Within r2SCAN, the (011) surface plane of Pr₃Cu₄Ge₄ [Immm, #71] (remark: on (011), nearest to Ge and Pr) is found to have a r2SCAN H₂(g) dissociative chemisorption barrier of 0.21 eV, an activation barrier E_a for H₂(ads) dissociation calculated with the r2SCAN functional of 0.38 eV, a r2SCAN TS energy for H₂ dissociation relative to the gas-phase molecule and clean surface of 0.21 eV and a r2SCAN dissociative adsorption energy of H₂ (adjacent fragments) of 0.03 eV.

The (001) surface plane of Ru₂CuAl₃ [P4/mmm, #123] was studied in r2SCAN (remark: on the Cu side of (001), nearest to Cu), where its r2SCAN H₂(g) dissociative chemisorption barrier equals 0.13 eV, its activation barrier E_a for H₂(ads) dissociation calculated with the r2SCAN functional equals 0.30 eV, its r2SCAN TS energy for H₂ dissociation relative to the gas-phase molecule and clean surface equals 0.13 eV and its r2SCAN dissociative adsorption energy of H₂ (adjacent fragments) equals -0.97 eV.

Within r2SCAN, the (100) surface plane of La₂Ru₂Al [P2₁/c, #14] (remark: on (100), nearest to Ru) is found to have a r2SCAN H₂(g) dissociative chemisorption barrier of 0.13 eV, a r2SCAN TS energy for H₂ dissociation relative to the gas-phase molecule and clean surface of 0.13 eV and a r2SCAN dissociative adsorption energy of H₂ (adjacent fragments) of -0.84 eV.

The (001) surface of TiSiAs [P4/nmm] was studied in r2SCAN (remark: on (001), nearest to As), where its r2SCAN H₂(g) dissociative chemisorption barrier equals 0.89 eV, its r2SCAN TS energy for H₂ dissociation relative to the gas-phase molecule and clean surface equals 0.89 eV and its r2SCAN dissociative adsorption energy of H₂ (adjacent fragments) equals -0.45 eV.

The (100) surface plane of Ti₆Ge₅ [Ibam, #72] was studied in r2SCAN (remark: on (100), with the saddle 0.27 eV below the gas), where its r2SCAN H₂(g) dissociative chemisorption barrier equals 0.00 eV.

Within r2SCAN, the (111) surface plane of Cu₆GaAl [Fm3̄m, #225] (remark: on the Cu3Al side of (111), nearest to Cu) is found to have a r2SCAN H₂(g) dissociative chemisorption barrier of 0.61 eV and a r2SCAN TS energy for H₂ dissociation relative to the gas-phase molecule and clean surface of 0.61 eV.

Within r2SCAN, the (001) surface plane of MgAlSi [Pnma, #62] is found to have a r2SCAN H₂(g) dissociative chemisorption barrier of 0.53 eV, a r2SCAN dissociative adsorption energy of H₂ (adjacent fragments) of -0.58 eV and a r2SCAN TS energy for H₂ dissociation relative to the gas-phase molecule and clean surface of 0.53 eV.

The (001) surface plane of Ta₄Si₃As₅ [P4̄2m, #111] was studied in r2SCAN (remark: on (001), nearest to As and Ta), where its r2SCAN H₂(g) dissociative chemisorption barrier equals 0.93 eV, its r2SCAN TS energy for H₂ dissociation relative to the gas-phase molecule and clean surface equals 0.93 eV and its r2SCAN dissociative adsorption energy of H₂ (adjacent fragments) equals 0.19 eV.

Within r2SCAN, the (001) surface of Pd2CuAg5 [P4/mmm] (remark: on the first side of (001), nearest to Ag) is found to have a r2SCAN H₂(g) dissociative chemisorption barrier of 1.03 eV, a r2SCAN dissociative adsorption energy of H₂ (adjacent fragments) of 0.49 eV and a r2SCAN TS energy for H₂ dissociation relative to the gas-phase molecule and clean surface of 1.03 eV.